compound & case & theory & remark & initial-state term of ΔE$_B$(N 1s) relative to the substrate line [eV] \\
\hline
bare TiN (100) substrate & N atom (in C3H8N; bonded to 2 C, and to Ti of the surface) of the adsorbed product of the step Zr(NEtMe)4 → Zr(NEtMe)3* + NEtMe*, adsorbate coverage of 0.86 per nm² & r²SCAN ΔSCF on r²SCAN+rVV10 geometries & its lab check passed, but had no case like this; the product may have lower forms & -0.27 \\